Calculated properties

According to r2SCAN meta-GGA, HfTi2B4 (Immm, #71) has a shear modulus μ of 222 GPa, an E of 504 GPa, a Poisson ratio (ν) of 0.14, a calculated density of 7.30 g/cm^3, a bulk modulus (K) of 230 GPa and a universal anisotropy of 0.10.
According to r2SCAN+rVV10 shifted to the HSE06 gap, MnPdO6 (P1) has a calculated absorption onset relative to the band gap of 0.03 eV, a threshold energy for direct absorption of 10 per micrometer of 2.12 eV, a direct contribution to the absorption coefficient at 589 nm of 9.3 per μm and an ideal solar conversion efficiency of a 0.5 micron thick PV cell without phonon-assisted absorption of 22.8 %.
At the r2SCAN shifted to the HSE06 gap level, zirconium pyroarsenate (ZrAs2O7) (P21/c, #14) shows a n (E ∥ b, λ = 589 nm) of 1.71, a refractive index at 589 nm nearly normal to the ab plane of 1.71 and an index of refraction at 589 nm along a principal axis tilted 4° from a of 1.73.
According to r2SCAN+rVV10, C7H5BF2O3 (P21/c) has a 2p-projected electron count per O site in the occupied bands of 4.8, a band center ε_2p − E_VBM of occupied O states of -3.92 eV, a 2p-projected electron count per F site in the occupied bands of 5.2 and a band center ε_2p − E_VBM of occupied F states of -5.86 eV.
According to r2SCAN meta-GGA, Ni6PdPt3 (P21/m, #11) has a V/N of 12.7 Å^3/atom.
At the r2SCAN+rVV10 level, AuBi2Sb2 (C2/m, #12) shows a first-neighbor distance r(Au–Sb) of 2.80 Å and a first-neighbor distance r(Au–Bi) of 2.94 Å.
According to r2SCAN+U, Fe2Ge3O8 (C2/m, #12) has a heat of formation of -1.77 eV atom⁻¹.
According to r2SCAN+rVV10, Y8ZnTe4S3 (R-3m) has a density of states at the Fermi energy of 0.55 per eV per atom.
At the r2SCAN meta-GGA level, YMgPt2Si2 (P-3m1) (remark: metallic, and in good metals electrons carry most of the heat) shows an electronic heat conductivity λ_e at room temperature by the Wiedemann–Franz–Lorenz law of 35 W/(m·K), a bulk/shear modulus ratio of 2.30, a longitudinal sound velocity of 4.88 km s⁻¹, a transverse acoustic velocity of 2.56 km s⁻¹, an average sound speed v_avg of 2.87 km s⁻¹, a T_Debye of 329 K and a lower limit of lattice thermal conductivity of 0.83 W/(m·K).
According to r2SCAN+U shifted to the HSE06 gap, Li4CoIrO6 (C2, #5) has a calculated absorption onset relative to the band gap of 0.01 eV, a threshold energy for direct absorption of 10 per micrometer of 1.75 eV, a direct contribution to the absorption coefficient at 589 nm of 6.6 per μm and an ideal solar conversion efficiency of a 0.5 micron thick PV cell without phonon-assisted absorption of 29.7 %.
According to r2SCAN meta-GGA, NASICON-type KZr2(AsO4)3 has an elastic tensor component C11 of 153 GPa, an elastic tensor component C12 of 82.7 GPa, an elastic tensor component C13 of 79.2 GPa, an elastic tensor component C33 of 131 GPa, an elastic tensor component C44 of 51.1 GPa and an elastic tensor component C14 of -13.2 GPa.
According to r2SCAN meta-GGA, Y2RuAg (P4/mmm, #123) has a V/N of 21.8 Å^3/atom.
According to r2SCAN meta-GGA, Sn-119 Mossbauer data on Au4InSn12 (Im-3, #204) has a Sn IS vs. CaSnO3 or SnO2 of 2.32 mm/s, a Mössbauer quadrupole splitting of tin of -0.17 mm/s, a V_zz(Sn) of 2.02 ×10²¹ V/m² and a (V_xx − V_yy)/V_zz at the Sn site of 0.05.
According to r2SCAN+rVV10, Y3CoTe (P21/m) has an electronic density of states N(E_F) with SO coupling of 0.53 per eV per atom.
According to r2SCAN+rVV10, La2SnAs4 (P-4m2) has an average partial charge on lanthanum by Bader partitioning of 1.57 e, an average partial charge on tin by Bader partitioning of 0.51 e and an average partial charge on arsenic by Bader partitioning of -0.91 e.
At the r2SCAN shifted to the HSE06 gap with spin–orbit coupling level, RbTl2CaCl5 (Immm, #71) shows a n_∞ of 1.80, an electronic contribution to the dielectric constant of 3.25, a real part of the complex refractive index at 589 nm of 1.85, a long-wavelength birefringence of 0.062, an optical anisotropy Δn (589 nm) of 0.069 and an Abbe coefficient of 24.